The (11-20) facet of C2NTaZr2 [P3m1] (9.7 Å thick) was studied in r²SCAN+SOC, where its work function equals 3.11 eV.
Within TASK, ordered ScHf0.25Zr0.75IrCo [P-43m] is found to have a net magnetic moment of 0.27 μB/atom.
Within DFT (r2SCAN), the (10-10) facet of Y-Cu-Al compound Y2Cu6Al [P-3m1] (13.9 Å thick) (remark: doubtful) is found to have a density of states within about 0.2 eV of the Fermi level of 0.563 states/eV per atom.
A neutral S-on-In antisite in Sc4InC2S [P-6m2] (32-atom cell) was studied in DFT (r2SCAN), where its density of states within about 0.4 eV of the Fermi level equals 0.243 states/eV per atom.
A neutral Nb-site vacancy (site 1 of 2) in zirconium niobium nitride (ZrNb2N3) [R32] (pure-element reservoirs, 48-atom supercell) was studied in hybrid DFT (HSE06) (remark: doubtful: it includes the strain energy of another functional's geometry), where its formation energy equals 3.92 eV.
Within DFT (r2SCAN), a neutral In-site vacancy (site 4 of 5) in ordered InP0.2As0.2Sb0.6 [Imm2] (30-atom simulation cell) is found to have a mean outward shift of the defect site's first shell of neighbours of -0.391 Å and a largest shift of a host atom of 0.707 Å.
Within DFT (r2SCAN), a neutral Ca vacancy (site 1 of 3) in SrCa5Ag6 [P2/m] (24-atom cell) is found to have a density of states within about 0.4 eV of the Fermi level of 0.592 states/eV per atom.
Within AM05, the (010) facet of Cr-Co compound CrCo2 [Cmcm] (12.8 Å thick) is found to have a density of states within about 0.2 eV of the Fermi level of 1.210 states/eV per atom, a spin polarisation near the Fermi level of -5.93 % and a largest spin moment on one atom of 0.949 μB.
Within PET-OMat-S (machine-learned potential), the (100) facet of Nb-Mo compound Nb2Mo3 [C2/m] (19.4 Å thick) is found to have a surface energy of 2.53 J/m2.
barium calcium copper oxide (BaCaCuO3) [C2/m] was studied in r²SCAN+D3(BJ)-ATM, where its theoretical band gap equals 0.00 eV.
Within SevenNet-0 (machine-learned potential), Na7Ag5Sb4O16 [P2] (remark: doubtful: the cell and its end members may not have kept one structure) is found to have an energy of mixing from Ag3SbO4 and Na3SbO4 in the P4122 structure of -21.06 meV/atom.
Within MS-PBEl, the Ti-Ta-Co compound Ti2TaCo3 [P4/mmm] is found to have a density of states within about 0.4 eV of the Fermi level of 0.984 states/eV per atom.